{"compound": "Mg4Hg3Se3Te4", "space_group": "R3m, #160", "method": "HSE06 hybrid DFT", "calculated min. direct gap [eV]": 0.931}
{"compound": "CaMgGe2P4", "space_group": "I-4, #82", "method": "HSE06 hybrid DFT", "atomic volume [Å³ per atom]": 22.9}
{"compound": "Cd2Zn2Se3Te", "space_group": "C2, #5", "system": "biaxially strained by -1% in the (001) plane", "method": "HSE06 hybrid DFT", "remark": "doubtful: the result may have an error that comes from the set-up or the analysis", "hole effective mass (harmonic mean over directions) [m_0]": 0.287}
{"compound": "Co2NiAg3", "space_group": "P3m1, #156", "system": "biaxially strained by -1% in the (0001) plane", "method": "r2SCAN meta-GGA", "near-Fermi-level density of states (DOS, window half-width ≈ 0.2 eV) [states/eV per atom]": 0.749, "spin polarisation in the vicinity of the Fermi level [%]": -63.98, "largest local spin magnetic moment μ_spin [μ_B]": 2.014}
{"compound": "KSrBi", "space_group": "P4/nmm, #129", "method": "PET-OMAD-S+D3(BJ) (machine-learned potential)", "second-order elastic constant C44 [GPa]": 4.74, "ν_VRH": 0.301, "polycrystalline longitudinal sound velocity [km s⁻¹]": 2.371, "transverse acoustic velocity vT in polycrystalline form [km s⁻¹]": 1.264, "ΘD (elastic) [K]": 121.6}
{"compound": "Ta4Mn", "space_group": "I4/m, #87", "method": "OFR2", "atomic volume [Å³ per atom]": 16.3}
{"compound": "Nb2WHfO8", "space_group": "Cmmm, #65", "method": "HSE06 hybrid DFT", "remark": "doubtful", "calculated min. direct gap [eV]": 0.682}
{"compound": "CuC4N6", "space_group": "P42/mnm, #136", "method": "DFT-LDA", "remark": "doubtful: it includes the strain energy of another functional's geometry", "ΔHf [eV atom⁻¹]": 0.38}
{"compound": "HfNb3O8", "space_group": "R-3m, #166", "method": "DFT (PBEsol)", "atomic volume [Å³ per atom]": 10.2}
{"compound": "PtCu6Pb", "space_group": "P-6m2", "method": "AM05", "remark": "doubtful: the k-mesh, or the interpolation on it, may be too coarse", "near-Fermi-level density of states (DOS, window half-width ≈ 0.2 eV) [states/eV per atom]": 0.259}
{"compound": "YPo", "space_group": "P63/mmc, #194", "method": "r2SCAN meta-GGA", "ΔHf [eV atom⁻¹]": -1.13}
{"compound": "PdGaSn", "space_group": "R3m, #160", "method": "r2SCAN meta-GGA", "near-Fermi-level density of states (DOS, window half-width ≈ 0.2 eV) [states/eV per atom]": 0.386, "average vF [10⁵ m/s]": 7.823}